{"compound": "FeSi-type TcSi", "method": "r²SCAN", "B0 [GPa]": 242}
{"compound": "Tm4OsTe3", "space_group": "I4/mmm", "method": "r2SCAN+rVV10", "remark": "4f moments left out", "net magnetic moment μ [μB/atom]": 0.00}
{"compound": "VAgNO5", "space_group": "#5", "system": "nonmagnetic calculation", "method": "r2SCAN+U+rVV10", "cell volume per atom [A^3/atom]": 12.3}
{"compound": "TlSbS2", "space_group": "R-3m", "system": "(10-17) surface", "method": "r2SCAN+rVV10", "specific surface energy [J/m^2]": 0.29}
{"compound": "Cu2Fe4YCa2Ge6", "space_group": "#139", "system": "double counting: fixed, bands: pbesol, kelvin: 600", "method": "PBEsol+DMFT at 600 K with a fixed double counting, paramagnetic", "Eg (DMFT, paramagnetic) [eV]": 0.0, "DMFT quasiparticle mass enhancement m*/mb": 3.35, "γ_DMFT per f.u. [mJ/(mol K²)]": 146.2, "largest long-time local moment (z component, paramagnetic DMFT) [Bohr magnetons]": 1.65, "largest equal-time local moment ⟨m_z²⟩^(1/2) from dynamical mean-field theory (DMFT) [Bohr magnetons]": 2.26}
{"compound": "Be3HgO4", "space_group": "#119", "method": "r2SCAN+rVV10", "crystal density [g cm⁻³]": 6.61, "E_hull (compound itself excluded from the hull) [meV/atom]": 170, "energy of cohesion [eV per atom]": 5.18}
{"compound": "TiPtS2", "space_group": "#156", "method": "r²SCAN", "modulus of elasticity in shear [GPa]": 26, "Young's modulus (Y) [GPa]": 73}
{"compound": "MoScO3", "space_group": "#161", "method": "r2SCAN+U", "crystal density [g cm⁻³]": 5.27, "E_hull (compound itself excluded from the hull) [meV/atom]": 28}